With r2SCAN+rVV10, we obtain for melt-quenched amorphous Zn$_{0.67}$Ge$_{0.28}$Al$_{0.05}$O$_{1.305}$ (remark: a learned potential made the glass; this method failed its lab check; its conductivities tend to be low) a Allen-Feldman thermal conductivity (600 K) of 0.814 W/(m K).
Calculations on amorphous Sn56Si30In14 oxide with r2SCAN+rVV10 (remark: a learned potential made the glass; this method failed its lab check; its conductivities tend to be low) yield a Allen-Feldman thermal conductivity (600 K) of 0.734 W/(m K).
Calculations on melt-quenched amorphous Ge$_{18}$Se$_{16}$Si$_{30}$Te$_{36}$ with r2SCAN+rVV10 (remark: a learned potential made the glass; this method failed its lab check; its conductivities tend to be low) yield a Allen-Feldman thermal conductivity (100 K) of 0.129 W/(m K), a Allen-Feldman thermal conductivity (150 K) of 0.137 W/(m K), a Allen-Feldman thermal conductivity (200 K) of 0.141 W/(m K), a Allen-Feldman thermal conductivity (250 K) of 0.143 W/(m K), a Allen-Feldman thermal conductivity (400 K) of 0.145 W/(m K) and a Allen-Feldman thermal conductivity (500 K) of 0.145 W/(m K).
With r2SCAN+rVV10, we obtain for amorphous Zn61In33W6 oxide (remark: a learned potential made the glass; this method failed its lab check; its conductivities tend to be low) a Allen-Feldman thermal conductivity (100 K) of 0.439 W/(m K), a Allen-Feldman thermal conductivity (150 K) of 0.564 W/(m K), a Allen-Feldman thermal conductivity (200 K) of 0.648 W/(m K), a Allen-Feldman thermal conductivity (250 K) of 0.704 W/(m K), a Allen-Feldman thermal conductivity (400 K) of 0.789 W/(m K) and a Allen-Feldman thermal conductivity (500 K) of 0.814 W/(m K).